Calculated properties

LiNbO3-type LiTaO3, Pd substitutional on Ta by DD-RSH-CAM -> r_min(Pd–O), charge state q = +3 1.93 angstrom, Δr(Pd) from the lattice site, q = +3 0.21 angstrom, r_min(Pd–O), charge state q = +2 1.93 angstrom, Δr(Pd) from the lattice site, q = +2 0.21 angstrom, r_min(Pd–O), charge state q = +1 1.93 angstrom, Δr(Pd) from the lattice site, q = +1 0.18 angstrom